First-principles data

NiNb2O6 (C2/m); PBEsol+DMFT; largest paramagnetic-state d-shell local moment at long times: 1.894 Bohr magnetons; largest instantaneous d-shell magnetic moment: 1.926 Bohr magnetons
cubic IrMoNbZr (F-43m); TM; formation energy: -0.44 eV per atom
tetragonal Al2GaScN4 (P-42m), -3% [001] uniaxial strain; PBEsol; theoretical minimum direct band gap: 3.319 eV
orthorhombic La3P2Se (Immm), using the La3P2S cell parameters; PBEsol; wavenumber of the lowest-lying optical phonon at the Brillouin zone centre (negative if imaginary): 90.72 cm^-1